Calculated properties

compound  symmetry  case  functional  remark  result
ordered GeS0.25Te0.75  C2/m, no. 12  -  DFT-LDA  doubtful: the gap is so narrow that the bands may be inverted  harmonic average of the effective mass of holes over crystal directions 0.096 m₀
AlAsSe3  C2/m, no. 12  -  rVV10  -  G_Hill 9.45 GPa; VRH Young's modulus 25.04 GPa; Poisson's ratio (Voigt–Reuss–Hill average) 0.325
Ge9C  R3m, no. 160  -0.8% uniaxial strain along [0001]  HSE  -  theoretical band gap E_g 0.0 eV
Cd4BeS2Te3  R3m, no. 160  -  GGA-PBEsol  -  elastic modulus C44 13.61 GPa; Poisson's ratio (Voigt–Reuss–Hill average) 0.349; isotropic aggregate V_P 3.649 km/s; aggregate shear-wave velocity V_S 1.759 km/s; elastic Debye temperature θ_D 194.5 K
Ag3Al2GaO6  C2/m  -  GGA-PBEsol  -  atomic volume 11 Å^3/atom
CdAg2GeS4  I-4, no. 82  -  TM  doubtful: it includes the strain energy of another functional's geometry  formation energy from the elements -0.3 eV atom⁻¹
Zr3TiSe2Te6  P2/m  -1% biaxial strain in the (001) plane  rVV10  without LO-TO splitting  ω_max(Γ) 230 1/cm
ZnCoMn2  P4mm, no. 99  -  r²SCAN  -  lowest zone-center optical phonon frequency (negative if imaginary) 166.4 1/cm
WGe2  I4/mmm, no. 139  -  GGA-PBEsol  -  elastic modulus C13 96.15 GPa; elastic modulus C33 393.1 GPa; elastic modulus C44 153.2 GPa; Poisson's ratio (Voigt–Reuss–Hill average) 0.197; isotropic aggregate V_P 5.625 km/s; aggregate shear-wave velocity V_S 3.454 km/s
SnInLaY  F-43m, no. 216  -  PET-OMat-S (machine-learned potential)  without LO-TO splitting  ω_max(Γ) 114 1/cm
AgCuMg2Cs2Se4  C2/m, no. 12  -  r²SCAN  -  atomic volume 30 Å^3/atom
ordered MgSe0.4Te0.6  R3m, no. 160  -  HISS  -  theoretical smallest valence-to-conduction band gap at the same k-point 3.028 eV; harmonic average of the effective mass of holes over crystal directions 0.556 m₀
ZnMoZrHf  P4mm, no. 99  -  GGA-PBEsol  -  intrinsic resistivity at 300 K 29 μΩ cm
MoNbS3Se  P3m1, no. 156  -  rVV10  without LO-TO splitting  ω_max(Γ) 397 1/cm
ZnV5  Cmmm, no. 65  -  vdW-DF  -  atomic volume 14 Å^3/atom
ordered In0.8Ga0.2N  R-3m, no. 166  -  HSE  without LO-TO splitting  ω_max(Γ) 604 1/cm